{"formula": "SnMgSSe", "sg": "P-6m2", "case": "at a pressure of 1.5 GPa", "xc": "rev-vdW-DF2", "change in volume [%]": -6.869}
{"formula": "ordered Si0.5Ge0.5", "sg": "Pm", "xc": "DFT (r2SCAN)", "calculated band gap [eV]": 0.5, "expt.": "Si0.5Ge0.5 (alloy, amorphous): optical gap 1.45 eV (film, hydrogenated a-Si,Ge:H, about 50 at.% Ge, glow discharge, Tauc plot)"}